DFT results

MgSn5O6 (Cm), +0.8% uniaxial strain along [010] by HSE06+D3(BJ) -> calculated smallest direct gap 2.401 eV